DFT results

1. LaBiO3 [R3c, no. 161]: GGA-PBEsol length of lattice vector a 6.235 Å, lattice constant c 14.83 Å
2. ScGaAl2N4 [Pm], O substituting for N (next to 3 Al and 1 Sc), under +3% of biaxial strain in the (010) plane ({11-20} on the underlying hexagonal axes), 1 in 16: GGA-PBEsol length of lattice vector a 5.293 Å, lattice constant b 3.164 Å, lattice constant c 5.767 Å, avg. dopant–NN distance (4 neighbors) 2.079 Å, relative change in volume per atom 0.181 %
3. anhydrite (CaSO4) [Cmcm], (100) surface, 7.0 Å film: DFT-LDA surface energy γ 0.41 J/m²
4. VTaO4 [I-4m2, no. 119], (100) face, t_film = 5.8 Å: GGA-PBEsol work function 3.86 eV
5. NaYAgIn, thin film exposing the (110) face, around 8 angstroms thick, outermost indium swapped out for zinc: r²SCAN work function 3.17 eV
6. GeO2 [I41/amd, no. 141], (001) face, t_film = 4.6 Å: GGA-PBEsol surface energy γ 1.87 J/m²
7. TaSn2S5Se [Cm, no. 8], atomically thin sheet, 1L: r2SCAN+rVV10 average DOS within approximately ±0.2 eV of the Fermi level 0.204 states/eV per atom
8. Ge5SiN8 [I-4, no. 82], Ga at the Ge position (site 2 of 2), 1 out of 10: HSE calculated maximum gap around the Fermi energy 3.227 eV, calculated energy of the lowest unoccupied state relative to the highest occupied state 0.000 eV, net μ_spin per cell 1 μ_B, maximum local spin moment 0.165 μ_B